Formula & Functional & Calculated Eg [eV] \\
\hline
beta-pearl ash & r²SCAN & 4.61 \\